GGA-PBEsol run on TiHf2NbO8 in Cm, +2.4% uniaxial strain along [001], other dimensions held finished: total energy per atom referenced to zero strain = 6.970 meV/atom, uniaxial stress (tension positive) = 7.431 GPa
PET-OMat-S (machine-learned potential) run on Hg4Zn4SeSTe6 in P1, +3.6% biaxial strain in the (001) plane finished: total energy per atom referenced to zero strain = 16.29 meV/atom, average in-plane stress (tensile positive) = 2.300 GPa
rMS-RPBEl run on cubic Hf3N4 in I-43d, -3% biaxial strain in the (110) plane finished: total energy per atom referenced to zero strain = 29.97 meV/atom, average in-plane stress (tensile positive) = -15.12 GPa
GGA-PBEsol run on Pd3CoPtNi5 in Pm, +3% biaxial strain in the (001) plane (remark: doubtful) finished: total energy per atom referenced to zero strain = 21.32 meV/atom